formula, system, theory, remark, Arrhenius parameter Ea for the rate constant from the adsorbed state at 250 °C [eV], "log10 of the first-order rate constant for reaction of the adsorbed species, in s⁻¹, at 250 °C", log10 of the rate constant of the reverse reaction in s⁻¹ at 250 °C, "lg(rf / s⁻¹) per site, reverse reaction excluded, T = 250 °C"
a-HfO2 with an OH site density of 6.7 sites/nm², "reaction Hf(NMe2)4 → HfC8H24N4(H)* (in which the surface's O-H bond parts, with what it took from the surface in brackets; Hf(NMe2)4 = tetrakis(dimethylamido)hafnium) at a full inhibitor layer of 1-octanethiol (bound by OctSH + OH* → C8H17S* + H2O; 4.2 per nm²), less one molecule per cell,, 1.19 nm² cell, gas at 10 Pa", transition-state theory on optB88-vdW//r2SCAN+rVV10, "not checked against measurements; from a constrained structure, not a true saddle; one patch of a glass that a learned potential made; the top may be a constrained point on the way into the layer; with estimated vibrations", 0.71, 3.0, 1.7, -2.8